{"compound": "amorphous In-Ga-Zn oxide (In:Ga:Zn = 1:3:6)", "system": "O atom (bonded to 2 In and 1 Zn; 1.66 Å from the defect) at interstitial H (charge +1; as a hydroxyl; nearest metals Zn at 2.3 Å, Zn at 2.4 Å, Zn at 2.8 Å, Zn at 2.9 Å and In at 2.9 Å)", "method": "LAK on r²SCAN geometries", "remark": "such values missed their lab check; a learned potential made the glass", "¹⁷O quadrupole coupling constant (C_Q) [MHz]": 2.69}
{"compound": "amorphous In-Ga-Zn oxide (In:Ga:Zn = 3:1:2)", "system": "O atom (bonded to 1 In, 1 Ga and 2 Zn; to 2 In and 2 Zn without the defect; 2.83 Å from the defect) at interstitial H (charge -1; as a hydroxyl; nearest metals In at 2.5 Å, In at 2.6 Å, Zn at 2.6 Å, Zn at 2.7 Å and Zn at 2.7 Å)", "method": "r2SCAN meta-GGA", "remark": "such values missed their lab check; a learned potential made the glass; metals trap two of the electrons, and in HSE06 such forms are almost never as stable as charge +1; includes a lasting rearrangement of the glass", "¹⁷O quadrupole coupling constant (C_Q) [MHz]": 2.16, "electric field gradient asymmetry parameter": 0.87}
{"compound": "amorphous Ga-Zn oxide (Ga:Zn = 5:1)", "system": "O atom (bonded to 3 Ga; 3.01 Å from the defect) at an O vacancy (charge 0; the missing O was bonded to 2 Ga and 1 Zn; nearest metals Ga at 1.6 Å, Ga at 1.6 Å, Zn at 2.3 Å, Ga at 2.9 Å and Ga at 3.2 Å)", "method": "r2SCAN meta-GGA", "remark": "such values missed their lab check; a learned potential made the glass", "¹⁷O quadrupole coupling constant (C_Q) [MHz]": 5.45, "electric field gradient asymmetry parameter": 0.42}
{"compound": "amorphous In-Zn oxide (In:Zn = 5:1)", "system": "O atom (bonded to 4 In; 2.61 Å from the defect) at interstitial H (charge +1; as a hydroxyl; nearest metals Zn at 2.4 Å, In at 2.6 Å, In at 2.7 Å, In at 3.0 Å and In at 3.1 Å)", "method": "r2SCAN meta-GGA", "remark": "such values missed their lab check; a learned potential made the glass", "¹⁷O quadrupole coupling constant (C_Q) [MHz]": 3.51, "electric field gradient asymmetry parameter": 0.83}
{"compound": "amorphous In-Ga oxide (In:Ga = 1:2)", "system": "O atom (bonded to 3 In and 1 Ga at 1.93 to 2.56 Å), defect-free, quenched sample 5", "method": "r2SCAN meta-GGA", "remark": "such values missed their lab check; a learned potential made the glass", "¹⁷O quadrupole coupling constant (C_Q) [MHz]": 3.45, "electric field gradient asymmetry parameter": 0.47}
{"compound": "a-In₂O₃", "system": "O atom (bonded to 3 In; 3.28 Å from the defect) at an O vacancy holding two H (charge +2; as one H on metal and a hydroxyl; the missing O was bonded to 3 In; nearest metals In at 2.2 Å, In at 2.3 Å, In at 2.4 Å, In at 3.2 Å and In at 3.2 Å)", "method": "r2SCAN meta-GGA", "remark": "such values missed their lab check; a learned potential made the glass", "¹⁷O quadrupole coupling constant (C_Q) [MHz]": 2.86, "electric field gradient asymmetry parameter": 0.74}
{"compound": "amorphous In-Ga-Zn oxide (In:Ga:Zn = 3:2:1)", "system": "O atom (bonded to 1 In and 2 Ga; 2.96 Å from the defect) at interstitial H (charge -1; as a hydroxyl; nearest metals Ga at 2.6 Å, Ga at 2.6 Å, In at 2.6 Å, Ga at 2.6 Å and In at 2.7 Å)", "method": "r2SCAN meta-GGA", "remark": "such values missed their lab check; a learned potential made the glass; it may ionize in a larger cell; metals trap two of the electrons, and in HSE06 such forms are almost never as stable as charge +1", "¹⁷O quadrupole coupling constant (C_Q) [MHz]": 5.69, "electric field gradient asymmetry parameter": 0.49}
{"compound": "amorphous 5:1:6 indium-gallium-zinc oxide", "system": "O atom (bonded to 2 In and 2 Zn; 3.48 Å from the defect) at an O vacancy holding one H (charge -1; as H on metal; the missing O was bonded to 2 In and 2 Zn; nearest metals Zn at 1.8 Å, In at 1.9 Å, In at 1.9 Å, Zn at 2.5 Å and Zn at 3.1 Å)", "method": "r2SCAN meta-GGA", "remark": "such values missed their lab check; a learned potential made the glass; the structure isn't a minimum in HSE06; metals trap two of the electrons, and in HSE06 such forms are almost never as stable as charge +1", "¹⁷O quadrupole coupling constant (C_Q) [MHz]": 2.87, "electric field gradient asymmetry parameter": 0.20}
{"compound": "amorphous indium gallium oxide with an atomic In:Ga ratio of 2:1", "system": "O atom (bonded to 3 In and 1 Ga; 3.12 Å from the defect) at interstitial H (charge +1; as a hydroxyl; nearest metals In at 2.3 Å, Ga at 2.4 Å, Ga at 2.7 Å, In at 3.0 Å and In at 3.2 Å)", "method": "r2SCAN meta-GGA", "remark": "such values missed their lab check; a learned potential made the glass; the sign means little, as η is near 1", "¹⁷O quadrupole coupling constant (C_Q) [MHz]": 2.30, "electric field gradient asymmetry parameter": 0.95}
{"compound": "amorphous 1:1:2 indium-gallium-zinc oxide", "system": "O atom (bonded to 1 Ga and 2 Zn; to 1 Ga and 3 Zn without the defect; 1.80 Å from the defect) at an O vacancy holding two H (charge +2; as one H on metal and a hydroxyl; the missing O was bonded to 2 In and 2 Zn; nearest metals Zn at 1.9 Å, In at 2.2 Å, In at 2.5 Å, Zn at 2.6 Å and Ga at 3.3 Å)", "method": "LAK on r²SCAN geometries", "remark": "such values missed their lab check; a learned potential made the glass", "¹⁷O quadrupole coupling constant (C_Q) [MHz]": 4.16}
{"compound": "amorphous 1:3:2 indium-gallium-zinc oxide", "system": "O atom (bonded to 3 Ga; 2.57 Å from the defect) at interstitial H (charge +1; as a hydroxyl; nearest metals Zn at 2.3 Å, In at 2.6 Å, Ga at 2.8 Å, Zn at 2.9 Å and Ga at 2.9 Å)", "method": "HSE06 on r²SCAN geometries", "remark": "such values missed their lab check; a learned potential made the glass; includes a lasting rearrangement of the glass", "¹⁷O quadrupole coupling constant (C_Q) [MHz]": 5.69}
{"compound": "amorphous indium zinc oxide with an atomic In:Zn ratio of 2:1", "system": "O atom (bonded to 3 In and 1 Zn; 3.66 Å from the defect) at an O vacancy (charge 0; the missing O was bonded to 3 In; nearest metals In at 1.6 Å, In at 2.0 Å, In at 2.1 Å, Zn at 3.6 Å and Zn at 3.6 Å)", "method": "LAK on r²SCAN geometries", "remark": "such values missed their lab check; a learned potential made the glass", "¹⁷O quadrupole coupling constant (C_Q) [MHz]": 2.14}
{"compound": "amorphous indium zinc oxide with an atomic In:Zn ratio of 1:2", "system": "O atom (bonded to 2 In and 2 Zn; 2.60 Å from the defect) at an O vacancy with two H 4.1 and 4.2 Å away (charge 0; as two H on metals; the missing O was bonded to 4 In; the metals nearest to the vacant site are In at 2.3 Å, In at 2.6 Å, In at 2.6 Å, In at 2.8 Å and Zn at 3.0 Å)", "method": "LAK on r²SCAN geometries", "remark": "such values missed their lab check; a learned potential made the glass; the sign means little, as η is near 1", "¹⁷O quadrupole coupling constant (C_Q) [MHz]": -2.43}
{"compound": "amorphous In-Ga-Zn oxide (In:Ga:Zn = 2:1:3)", "system": "O atom (bonded to 3 In and 1 Ga; to 3 In without the defect; 3.11 Å from the defect) at interstitial H (charge -1; as a hydroxyl; nearest metals Zn at 2.5 Å, In at 2.5 Å, Zn at 2.5 Å, Zn at 2.6 Å and In at 2.7 Å)", "method": "r2SCAN meta-GGA", "remark": "such values missed their lab check; a learned potential made the glass; it may ionize in a larger cell; metals trap two of the electrons, and in HSE06 such forms are almost never as stable as charge +1", "¹⁷O quadrupole coupling constant (C_Q) [MHz]": -2.18, "electric field gradient asymmetry parameter": 0.47}
{"compound": "amorphous Ga2O3", "system": "O atom (bonded to 3 Ga; 3.07 Å from the defect) at interstitial H (charge -1; as H on metal; nearest metals Ga at 1.5 Å, Ga at 2.6 Å, Ga at 3.4 Å, Ga at 3.4 Å and Ga at 3.5 Å)", "method": "r2SCAN meta-GGA", "remark": "such values missed their lab check; a learned potential made the glass; usually not the lowest form at this charge", "¹⁷O quadrupole coupling constant (C_Q) [MHz]": 6.12, "electric field gradient asymmetry parameter": 0.29}
{"compound": "amorphous indium gallium oxide with an atomic In:Ga ratio of 1:5", "system": "O atom (bonded to 2 In and 1 Ga; to 1 In and 2 Ga without the defect; 3.84 Å from the defect) at interstitial H (charge -1; as H on metal; nearest metals In at 1.7 Å, Ga at 2.3 Å, Ga at 2.7 Å, Ga at 2.9 Å and Ga at 3.0 Å)", "method": "LAK on r²SCAN geometries", "remark": "such values missed their lab check; a learned potential made the glass; usually not the lowest form at this charge; includes a lasting rearrangement of the glass", "¹⁷O quadrupole coupling constant (C_Q) [MHz]": 3.80}